Computed values

We ran harmonic transition-state theory on rev-vdW-DF2 on *IrF6 → *IrF5 + *F on Ir(211) predosed with silicon to 3.7 atoms nm⁻² (1.09 nm² cell) (remark: this method missed its lab check on clean surfaces' barriers; it may split as it lands; may be too fast, as any rise to the separated fragments isn't counted; further bonds break past the saddle) and found that its log10 of the forward rate constant in s⁻¹ (200 °C) is 12.5, its log10 of the forward rate constant in s⁻¹ (300 °C) is 12.5 and its log10 of the forward rate constant in s⁻¹ (400 °C) is 12.5. When the HCOOH* → CHOH* + O* step on the (0001) facet of Ru precovered with 1.3 DMBD per nm² (1.59 nm² cell, dmbd: 2,3-dimethylbutadiene) is calculated with harmonic transition-state theory on optB88-vdW//rev-vdW-DF2 (remark: the same calculation in rev-vdW-DF2 missed its lab check on clean surfaces' barriers), the log10 of the forward rate constant in s⁻¹ (200 °C) is 6.7, the log10 of the forward rate constant in s⁻¹ (300 °C) is 7.6 and the log10 of the forward rate constant in s⁻¹ (400 °C) is 8.3. We ran harmonic transition-state theory on r²SCAN+rVV10//rev-vdW-DF2 on the reaction Rh(EtCp)(chd)* + O* → Rh(EtCp)* + cyclo[CH(O)CHCH2CH2CHCH]* on Rh(100) (chd: 1,3-cyclohexadiene) (remark: the same calculation in rev-vdW-DF2 missed its lab check on barriers; the path may rise further; only an estimate, as no saddle converged) and found that its log10 of the forward rate constant in s⁻¹ (200 °C, per site at unit coverages) is 7.8, its log10 of the forward rate constant in s⁻¹ (300 °C, per site at unit coverages) is 8.6, its log10 of the forward rate constant in s⁻¹ (400 °C, per site at unit coverages) is 9.2 and its log10 of the backward rate constant in s⁻¹ (300 °C, per site at unit coverages) is -8.2. We ran harmonic transition-state theory on rev-vdW-DF2 on the reaction Mo(CH2CHCH2)Cp(CO)2* + O* → Mo(CH2CHCH)Cp(CO)2* + OH* on Mo(110) precovered with 4.6 O per nm² (1.75 nm² cell) (remark: this method missed its lab check on clean surfaces' barriers; may be too fast, as any rise to the separated fragments isn't counted) and found that its log10 of the forward rate constant in s⁻¹ (200 °C, per site at unit coverages) is -2.4, its log10 of the forward rate constant in s⁻¹ (300 °C, per site at unit coverages) is 0.3 and its log10 of the forward rate constant in s⁻¹ (400 °C, per site at unit coverages) is 2.2.